Computed values

orthorhombic Cs3PdO2 (space group Pnnm, No. 58) | HSE06 | calculated energy gap 1.69 eV
ZnIn2VO6 (space group P1) | HSE06 | calculated energy gap 2.82 eV
K3Os2P3 (space group P21/m) | r²SCAN | calculated energy gap 0.00 eV
tetragonal RbKPbBr4 (space group I4mm, No. 107) | HSE06 | calculated energy gap 2.77 eV